Simulation summary

## TaW$_6$ [I4/mmm]
optB86b-vdW results
density of electronic states g(E) within roughly 0.2 eV on either side of the Fermi level: 0.346 states/eV per atom

## TiCrAl$_6$ [P4/mmm]
SCAN results
density of electronic states g(E) within roughly 0.4 eV on either side of the Fermi level: 0.358 states/eV per atom
spin polarisation of the electronic states near the Fermi level: -27.61 %
max. atomic spin moment m$_s$: 2.932 μB

## Pd$_3$AuSn$_2$Sb$_6$ [R$\bar{3}$], (0001) surface, 11.3 Å thin film
GGA-PBEsol results
work function φ: 4.4 eV

## AgInSe2 [R-3m], Ru substituting for Ag, 1 in 13
r²SCAN results
unit cell dimension a: 3.970 Å
c: 19.76 Å
mean dopant–neighbour distance over the 6 closest atoms: 2.553 Å
volumetric strain based on volume per atom: -0.340 %